Simulation summary

Crystal & Symmetry & System & Theory & Result \\
\hline
Na6O9S2 & Fm-3m & (111) slab & r²SCAN+rVV10 & ionization potential (IP) 5.06 eV \\
TaNbC2 & I41/amd & (100) surface & r2SCAN meta-GGA & specific surface energy 1.64 J/m² \\